Computed values

Formula & Symmetry & Case & Functional & Remark & Result \\
\hline
RuFeBr6 & - & sheet, +1.6% biaxial strain in its plane & HSE06 & doubtful & net magnetic moment 0.50 μB/atom \\
PdFe2 & Immm & - & PBEsol & doubtful & mean distance to the nearest neighbour 2.492 Å; lattice constant a 2.783 Å; lattice constant b 3.061 Å; lattice constant c 8.924 Å \\
HfTi3O8 & Pmm2 & - & vdW-DF-cx & doubtful & mean electron effective mass 7.78 m_e \\
Ca4BiAs & I4mm & - & r²SCAN & without LO-TO splitting & highest zone-center phonon frequency 233 cm-1 \\
CoCl2 & - & sheet, +0.5% uniaxial strain in its plane, at right angles to a shortest lattice vector & r²SCAN & - & ionization energy 6.98 eV \\
InSn & R-3m & - & PBE & - & formation energy 0.05 eV/atom \\
cubic perovskite CsCdF3 & Pm-3m & -2.4% biaxial strain in the (001) plane & r²SCAN & - & energy relative to the unstrained cell 10.13 meV/atom; mean in-plane stress, positive in tension -3.658 GPa \\
In2MnFeO6 & P-6m2 & shear strain of +2.25% between the [0001] and [1-100] directions & PBE & - & largest spin moment on one atom 3.943 μB; energy relative to the unstrained cell 1.467 meV/atom; shear stress 1.717 GPa \\